{"formula": "Fe2CoPdNi2", "case": "(100) film, about 11 Å thick (on the ordered crystal's own axes), with Ir for the outermost Ni", "xc": "HSE12s", "electronic density of states near the Fermi level (within about 0.2 eV) [states/eV per atom]": 0.284, "DOS spin polarization near E_F [%]": -18.64, "largest atomic spin magnetic moment [μ_B]": 3.539}
{"formula": "tetragonal Fr₄OCl₂", "sg": "#139", "xc": "DFT (r2SCAN)", "mean atomic volume [Å^3/atom]": 44.0}
{"formula": "rhombohedral Na₂ScAgF₆", "sg": "#146", "xc": "evGW0@r²SCAN", "calculated largest spacing between adjacent energy levels near the Fermi level [eV]": 7.193, "calculated energy of the lowest unoccupied state relative to the highest occupied state [eV]": 7.193}
{"formula": "(010)-oriented monoclinic SrN surface", "sg": "#12", "case": "9.3 Å film", "xc": "hybrid DFT (HSE06)", "electronic density of states near the Fermi level (within about 0.2 eV) [states/eV per atom]": 0.355}
{"formula": "tetragonal CrPt₂Al", "sg": "#123", "xc": "MACE-MPA-0 (machine-learned potential)", "E_f [eV atom⁻¹]": -0.59}
{"formula": "(010)-oriented orthorhombic MgCdO₂ surface", "sg": "#59", "case": "6.7 Å film", "xc": "r²SCAN+D3(BJ)", "E_vac − E_CBM [eV]": 3.23}
{"formula": "monoclinic NbWS₂Se₂", "sg": "#8", "case": "neutral Cu interstitial, 24-atom cell, from the pure elements", "xc": "r²SCAN+D3(BJ)", "defect formation energy [eV]": -0.37}
{"formula": "(100)-oriented monoclinic Au₄Ag₃In₂ surface", "sg": "#12", "case": "8.8 Å film", "xc": "DFT-PBEsol", "work function φ [eV]": 4.33}
{"formula": "AuAl", "sg": "P4/nmm", "case": "(001) surface, 5.3 Å film", "xc": "WC", "surface energy [J m⁻²]": 0.91}
{"formula": "(11-20)-oriented rhombohedral KTlI₂ surface", "sg": "#166", "case": "9.8 Å film", "xc": "DFT (LDA)", "E_vac − E_CBM [eV]": 2.45}
{"formula": "tetragonal MgHfZn₂", "sg": "#123", "xc": "SCAN", "calculated VBM–CBM gap [eV]": 0.00}
{"formula": "monoclinic FeC₆N₆H₈O₂", "sg": "#12", "case": "S incorporated on the N sublattice (next to 2 C), 1 in 12", "xc": "r²SCAN+rVV10", "lattice parameter a [Å]": 12.45, "b-axis length [Å]": 7.355, "unit cell dimension c [Å]": 6.675, "mean dopant–neighbour distance over the 2 closest atoms [Å]": 1.785, "relative variation of the volume per atom [%]": 6.659}